{"compound": "AuAs", "space_group": "P-3m1", "method": "DFT-PBEsol", "intrinsic resistivity at 300 K [μΩ-cm]": 12.4}
{"compound": "dinickel germanide", "space_group": "P6_3/mmc", "method": "PBEsol+DMFT", "maximum long-time d-shell magnetic moment in the paramagnetic phase [Bohr magnetons]": 0.080, "max. d-shell μ_inst [Bohr magnetons]": 0.994, "quasiparticle mass renormalisation": 1.353}